First-principles data

Q: What does PBEsol give for In$_{2}$Au$_{4}$Ba$_{3}$ in #12 (-0.8% uniaxial strain along [010])?
A: The electronic density of states near the Fermi level (within about 0.2 eV) is 0.665 states/eV per atom, the E(ε) − E(0) is 0.150 meV per atom and the stress along the uniaxial loading direction (positive for tension) is -0.237 GPa.

Task: estimate the optB88-vdW result for SrCaIrPtSn4 in Amm2.
Answer: electronic density of states near the Fermi level (within about 0.2 eV) 0.403 states/eV per atom

Task: estimate the AM05 result for SnCuU in #194.
Answer: electronic density of states near the Fermi level (within about 0.2 eV) 1.417 states/eV per atom, spin polarisation near the Fermi level 39.88 % and maximum spin magnetic moment on a single atom 2.274 Bohr magnetons

Q: What does LDA give for a 2D sheet of ReMo$_{2}$WS$_{8}$ (+1% uniaxial strain along a shortest lattice vector)?
A: The electronic density of states near the Fermi level (within about 0.2 eV) is 0.349 states/eV per atom.

Task: estimate the PBEsol+SOC result for PdGa in Pm-3m.
Answer: electronic density of states near the Fermi level (within about 0.2 eV) 0.332 states/eV per atom and Fermi-surface average of v$_{F}$ 8.795 10⁵ m/s

Q: What does r2SCAN give for ZnAu$_{4}$Hf in #216?
A: The electronic density of states near the Fermi level (within about 0.2 eV) is 0.345 states/eV per atom.

Q: What does LDA give for Ga3AlN2As2 in Pm?
A: The electronic density of states near the Fermi level (within about 0.2 eV) is 0.036 states/eV per atom.

Task: estimate the r2SCAN+D3(BJ) result for TiZrHf$_{6}$O$_{2}$ in #123.
Answer: electronic density of states near the Fermi level (within about 0.2 eV) 0.686 states/eV per atom

Task: estimate the rev-vdW-DF2 result for ReW2S2Se4 in P3m1.
Answer: electronic density of states near the Fermi level (within about 0.2 eV) 0.310 states/eV per atom

Q: What does HSE06 give for Nb2MnFeIr2Al2 in P-4m2?
A: The electronic density of states near the Fermi level (within about 0.2 eV) is 0.124 states/eV per atom, the spin polarisation near the Fermi level is 84.25 % and the maximum spin magnetic moment on a single atom is 1.905 Bohr magnetons.

Task: estimate the WC result for PdV$_{5}$ in #12 (-0.75% biaxial strain in the (001) plane).
Answer: electronic density of states near the Fermi level (within about 0.2 eV) 0.924 states/eV per atom

Task: estimate the PBEsol result for Ti$_{3}$Te$_{4}$ in #12 (on the lattice of Ga3Te4).
Answer: electronic density of states near the Fermi level (within about 0.2 eV) 0.991 states/eV per atom, spin polarisation near the Fermi level 81.23 % and maximum spin magnetic moment on a single atom 1.237 Bohr magnetons